We ran r2SCAN on the (11-20) surface of FrYO2 [P63/mmc] (3.5 Å film) and found that its mean distance to the nearest neighbour is 2.320 Å, its distance between the film's outermost nuclei is 3.225 Å and its shortest distance between two atoms is 2.126 Å.